At the HSE06 level, C16H28N2O5 (space group #1) shows a computed minimum direct band gap of 5.14 eV and a computed SOC-corrected band gap of 5.12 eV.